{"compound": "Rh2CoFe5", "space_group": "#139", "system": "biaxial ε∥ = -0.75%, (001) plane", "method": "HSE06", "net magnetization [μB/atom]": 2.4}
{"compound": "L10 FePt", "space_group": "#123", "system": "biaxial ε∥ = +0.8%, (001) plane", "lab value": "unstrained FePt (tetragonal, P4/mmm): a = 2.72, c = 3.72 Å (primitive tetragonal cell, X-ray powder diffraction); unstrained FePt (tetraferroplatinum, P4/mmm): density = 15.07 g/cm³", "method": "PBEsol", "remark": "not the ground state", "cell parameter a [angstrom]": 2.724, "unit cell dimension c [angstrom]": 3.620, "ρ_calc [g/cm^3]": 15.51, "mean nearest-neighbor separation [angstrom]": 2.643, "min. Fe–1NN distance [angstrom]": 2.643, "longest Fe–neighbour distance in the first coordination sphere [angstrom]": 2.724}
{"compound": "YNa2AsO4", "space_group": "#10", "method": "PBEsol", "heat of formation [eV atom⁻¹]": -2.1}
{"compound": "Ga6Np", "space_group": "#123", "method": "HSE06", "remark": "doubtful: differences from other cells or methods may come from unequal k-meshes, smearings or other settings", "largest atomic spin magnetic moment [Bohr magnetons]": 4.964}
{"compound": "NiIrZr2", "space_group": "#38", "method": "PET-OMat-S (machine-learned potential)", "K0 [GPa]": 155}
{"compound": "ordered CdSe0.5Te0.5", "space_group": "#160", "method": "B1WC", "calculated bandgap energy [eV]": 1.0}
{"compound": "ZnNiRhTa", "space_group": "#119", "method": "PBEsol", "atomic volume [Å³ per atom]": 14}
{"compound": "Lu4CO3", "space_group": "#65", "system": "biaxial ε∥ = -3%, (001) plane", "method": "MACE-MPA-0 (machine-learned potential)", "atomic volume [Å³ per atom]": 13}
{"compound": "Cd5Mg2STe6", "space_group": "#8", "system": "uniaxial strain ε = +2% along [010]", "method": "r²SCAN", "cell parameter a [angstrom]": 32.52, "unit-cell parameter b [angstrom]": 4.644, "unit cell dimension c [angstrom]": 6.298, "ρ_calc [g/cm^3]": 5.011, "mean nearest-neighbor separation [angstrom]": 2.729, "min. Cd–1NN distance [angstrom]": 2.579}
{"compound": "GeSi5", "space_group": "#13", "system": "biaxial ε∥ = +2%, (001) plane", "method": "PBEsol", "strain energy Es [meV atom⁻¹]": 7.976, "average in-plane normal stress (+ tensile, − compressive) [GPa]": 3.051}
{"compound": "AlMg2", "space_group": "#63", "method": "PBEsol", "heat of formation [eV atom⁻¹]": 0.0}
{"compound": "GaHgMn4C2", "space_group": "#187", "method": "BEEF-vdW", "atomic volume [Å³ per atom]": 12}